First-principles data

Within HSE06, Sn2Ge5C [Cmm2] (-0.8% biaxial strain in the (100) plane) is found to have a calculated band gap of 0.00 eV.
Within HSE06, ordered CoNiAs0.25P0.75 [I4mm] (at 2.5 GPa) is found to have a calculated band gap of 0.00 eV.
Lu2HfO5 [Cmcm] was studied in HSEsol+SOC, where its calculated band gap equals 5.59 eV.
NaSr2LaSe4 [P2/m] (-0.5% biaxial strain in the (001) plane) was studied in M06-SX, where its calculated band gap equals 2.47 eV.